Computed values

Within PET-OMat-S (machine-learned potential), a neutral Ta-on-Nb antisite in TaNbC2 (space group R-3m) (32-atom cell, from the pure elements) is found to have a formation energy of -0.25 eV.
Within PET-OMat-S+D3(BJ) (machine-learned potential), a neutral Te_S center in orthorhombic S₂TeZn₃ (space group Imm2, No. 44) (30-atom supercell, elemental reference states) is found to have a formation energy of 1.11 eV.
Within r2SCAN+D3(BJ)-ATM, a neutral V_Mo center (3-fold site) in rhombohedral C₃Mo₂Zr₂ (space group R3m, No. 160) (28-atom supercell, elemental reference states) is found to have a formation energy of 2.69 eV.
Within r2SCAN+SOC, a neutral Se_S center (site 1 of 9) in a sheet of Mo₃S₉SeW₂ (30-atom supercell, elemental reference states) (remark: doubtful: it includes the strain energy of another functional's geometry) is found to have a formation energy of 0.45 eV.
Within r²SCAN, a neutral Mo_Ru center in tetragonal MoNb₂Ru (space group P4/mmm, No. 123) (32-atom supercell, elemental reference states) is found to have a formation energy of 0.33 eV.
A neutral Ga_Te center (next to 6 Ga) in rhombohedral Ga₂In₂STe₃ (space group R3m, No. 160) (32-atom supercell, elemental reference states) was studied in HSE06 (remark: doubtful: it includes the strain energy of another functional's geometry), where its formation energy equals 1.05 eV.
A neutral V_Cd center (site 4 of 6) in rhombohedral Cd₆MgSe₆Te (space group R3m, No. 160) (42-atom supercell, elemental reference states) was studied in r²SCAN, where its formation energy equals 3.95 eV.
Within r2SCAN+rVV10, a neutral Oᵢ center in orthorhombic As₃Ga₅InP₃ (space group Pmm2, No. 25) (24-atom supercell, elemental reference states) (remark: doubtful: it includes the strain energy of another functional's geometry) is found to have a formation energy of -1.54 eV.
A neutral Se vacancy (site 3 of 4) in Ge7S3Se4 (space group Cm) (42-atom cell, from the pure elements) was studied in WC (remark: doubtful: it includes the strain energy of another functional's geometry), where its formation energy equals 2.50 eV.
Within HSE06, a neutral Te_As center (site 1 of 3) in monoclinic As₅Sc₆Te (space group C2/m, No. 12) (36-atom supercell, elemental reference states) (remark: doubtful: it includes the strain energy of another functional's geometry) is found to have a formation energy of 0.63 eV.
A neutral V_Ir center (site 1 of 3) in orthorhombic Hf₂Ir₅Pt (space group Pbam, No. 55) (32-atom supercell, elemental reference states) was studied in MS-PBEl (remark: doubtful: it includes the strain energy of another functional's geometry), where its formation energy equals 3.14 eV.
Within HSE06, a neutral V_N center (site 5 of 5) in triclinic C₂N₅Nb₆W (space group P1, No. 1) (28-atom supercell, elemental reference states) (remark: doubtful: it includes the strain energy of another functional's geometry) is found to have a formation energy of 4.01 eV.
Within MACE-MPA-0 (machine-learned potential), a neutral V_As center (site 1 of 5) in monoclinic Al₂As₅Ga₆P₃ (space group Pm, No. 6) (32-atom supercell, elemental reference states) is found to have a formation energy of 2.65 eV.
Within SevenNet-0 (machine-learned potential), a neutral Al-on-Ni antisite in Ti2PtNiCu2Al2 (space group P-4m2) (32-atom cell, from the pure elements) is found to have a formation energy of 0.58 eV.
Within PET-OMAD-S (machine-learned potential), a neutral C interstitial in Ti2NbCN2 (space group I4/mmm) (30-atom cell, from the pure elements) is found to have a formation energy of 5.10 eV.
A neutral V_Sn center (next to 4 Cu) in monoclinic Au₂Cu₃InSn₆ (space group Cm, No. 8) (36-atom supercell, elemental reference states) was studied in HSE06 (remark: doubtful: it includes the strain energy of another functional's geometry), where its formation energy equals 0.27 eV.
A neutral S vacancy (3-fold site) in Pt4PdS8 (space group R-3m) (26-atom cell, from the pure elements) was studied in LDA (remark: doubtful: it includes the strain energy of another functional's geometry), where its formation energy equals 2.90 eV.
Within HSE06, a neutral Si-on-Co antisite in Cu2CoSiO5 (space group C2/m) (36-atom cell, from the pure elements) (remark: doubtful: it includes the strain energy of another functional's geometry) is found to have a formation energy of 0.26 eV.
A neutral V_Ag center (site 1 of 7) in orthorhombic Ag₁₄AuBi (space group Amm2, No. 38) (32-atom supercell, elemental reference states) was studied in PET-OMAD-S (machine-learned potential), where its formation energy equals 1.03 eV.
Within optB86b-vdW, a neutral S vacancy (site 1 of 2) in Ge4STe3 (space group Cm) (32-atom cell, from the pure elements) (remark: doubtful: it includes the strain energy of another functional's geometry) is found to have a formation energy of 2.29 eV.
Within HSE06, a neutral N_C center in orthorhombic NaHCN₂ (space group Pbcm, No. 57) (40-atom supercell, elemental reference states) is found to have a formation energy of 2.49 eV.
A neutral V_As center (site 7 of 8) in triclinic ordered In₀.₃₇₅Ga₀.₆₂₅As (space group P1, No. 1) (32-atom supercell, elemental reference states) was studied in SG4 (remark: doubtful: it includes the strain energy of another functional's geometry), where its formation energy equals 3.03 eV.
Within MS1, a neutral Nb vacancy in NbPd6Sn (space group P4/mmm) (32-atom cell, from the pure elements) (remark: doubtful: it includes the strain energy of another functional's geometry) is found to have a formation energy of 2.15 eV.
A neutral V_Ga center in tetragonal Ga₂Pt₉Ta (space group P4/mmm, No. 123) (24-atom supercell, elemental reference states) was studied in PET-MAD-S 1.6 (machine-learned potential), where its formation energy equals 2.30 eV.